DFT results

[r²SCAN on HSE06 geometries] diamond cubic Si (Fd-3m), Al on Si's site next to Pt on Si's site, charge 0, spin 1/2, about C1 symmetry, nucleus: Si with 4 Si at 2.35 to 2.36 Å, 3.78 Å from the atom with the most spin (remark: the isotropic part lacks core polarization): ²⁹Si isotropic hyperfine coupling constant = -19.0 MHz, ²⁹Si dipolar hyperfine coupling T (A∥ = a_iso + 2T) = -3.57 MHz